Simulation summary

rigid-ion Morse (force field) run on lithium oxide (Li2O) in P42/mnm, #136, (001) face, 13.8 Å film finished: E_surf = 1.04 J m⁻²
LDA+U run on chromia (Cr2O3) in Immm, #71, (010) face, 7.7 Å film (remark: not the ground state; doubtful: it includes the strain energy of another functional's geometry) finished: E_surf = 1.51 J m⁻²
GGA-PBEsol run on TiTaZnC in R3m, #160, (11-20) face, 7.7 Å film finished: E_surf = 2.51 J m⁻²
GGA-PBEsol run on Sc6Sn2O in P-3m1, (0001) surface, 10.2 Å film finished: E_surf = 1.37 J m⁻²